Simulation summary

1. interstitial-C-containing asymmetric Σ27 GB in bcc W, planes (1 -4 1)/(-11 -4 5), misorientation angle 35.4°, ML-potential energy ranking 1 of 77 (1 = lowest energy), solute loading 0.78 atoms per nm²: DFT-r2SCAN (remark: the solute changed the boundary's structure) minimum C-W distance 2.11 angstrom, Bader charge of the C solute -1.65 e, Voronoi volume of the carbon solute atom 10.9 Å³